r2SCAN meta-GGA run on BiNiRhO6 in P42nm finished: ⟨μ_spin(Ni)⟩ including induced moments = 1.96 μB, ⟨μ_spin(Rh)⟩ including induced moments = 1.64 μB
r2SCAN+rVV10 run on intermetallic BaSc₂Bi₂ in I4/mmm finished: B_0 = 40 GPa
r2SCAN meta-GGA run on intermetallic W₅RhIr₆ in Immm finished: bulk resistivity times mean free path along the axis where the product is largest = 18.2 ×10⁻¹⁶ Ω m²
r2SCAN meta-GGA run on intermetallic ZnGa₄Al in C2/c finished: number of electrons in occupied 3p states per Al atom = 1.9, occupied Al 3p band center relative to the Fermi level = -4.70 eV
r2SCAN meta-GGA run on intermetallic ScZrZn₁₇ in R3m finished: avg. Bader charge (Sc) = 1.53 e, avg. Bader charge (Zr) = 1.45 e, avg. Bader charge (Zn) = -0.17 e
r2SCAN meta-GGA run on O₆Si₂Zr in C2/c finished: number of electrons in occupied 4d states per Zr atom = 1.7, centre of gravity of the occupied Zr 4d states with respect to the top of the valence band = -3.15 eV, number of electrons in occupied 3p states per Si atom = 0.9, centre of gravity of the occupied Si 3p states with respect to the top of the valence band = -4.14 eV, number of electrons in occupied 2p states per O atom = 5.1, centre of gravity of the occupied O 2p states with respect to the top of the valence band = -2.35 eV
r2SCAN shifted to the HSE06 gap run on As₄CsH₃O₁₂ in P1 finished: energy at which direct absorption first reaches 1 per micrometre = 5.43 eV, calculated absorption edge offset above E_g = 0.32 eV, energy at which direct absorption first reaches 10 per micrometre = 6.30 eV, absorption coefficient at 589 nm from direct transitions = 0.00 per μm, ideal solar cell efficiency η (thickness L = 0.5 μm, direct absorption) = 0.0 %
r2SCAN meta-GGA run on intermetallic ScMgAuSn in Pmmm finished: bulk resistivity times mean free path along the axis where the product is largest = 15.3 ×10⁻¹⁶ Ω m²
r2SCAN meta-GGA run on CrOSe₂Y in C2/m finished: number of electrons in occupied 4d states per Y atom = 1.3, occupied Y 4d band center relative to the Fermi level = -4.48 eV, number of electrons in occupied 3d states per Cr atom = 4.5, occupied Cr 3d band center relative to the Fermi level = -2.99 eV, number of electrons in occupied 2p states per O atom = 4.9, occupied O 2p band center relative to the Fermi level = -4.99 eV
r2SCAN meta-GGA run on intermetallic Sr₄IrSn₈ in Pmm2 finished: avg. Bader charge (Sr) = 1.34 e, avg. Bader charge (Ir) = -1.46 e, avg. Bader charge (Sn) = -0.49 e
r2SCAN meta-GGA run on Fe6Ge2C in P4/mmm finished: imaginary part of the interband dielectric function at 3 eV = 15, imaginary part of the interband dielectric function at 5 eV = 9.9
r2SCAN meta-GGA run on BrC₂CsN₂Ni in I4/mmm finished: number of electrons in occupied 2p states per N atom = 3.7, centre of gravity of the occupied N 2p states with respect to the top of the valence band = -4.56 eV, number of electrons in occupied 4p states per Br atom = 5.7, centre of gravity of the occupied Br 4p states with respect to the top of the valence band = -1.71 eV
r2SCAN meta-GGA run on Sc2PdPt9 in P4/mmm finished: bulk resistivity times mean free path along the axis where the product is largest = 14.7 ×10⁻¹⁶ Ω m²
r2SCAN+U run on TiVO3 in P1 finished: shortest Ti–O distance = 1.86 Å, shortest V–O distance = 2.03 Å
HSE06 hybrid DFT run on zirconium vanadium oxide (ZrVO₄) in C2/m finished: largest unsigned sphere-projected magnetic moment among vanadium sites = 0.73 μB
r2SCAN meta-GGA run on intermetallic Ni₅CuGa₆ in Cmmm finished: imaginary part of the interband dielectric function at 0.5 eV = 34, imaginary part of the interband dielectric function at 0.75 eV = 11, imaginary part of the interband dielectric function at 1 eV = 5.7, imaginary part of the interband dielectric function at 1.25 eV = 4.0, imaginary part of the interband dielectric function at 1.5 eV = 4.7, imaginary part of the interband dielectric function at 2 eV = 14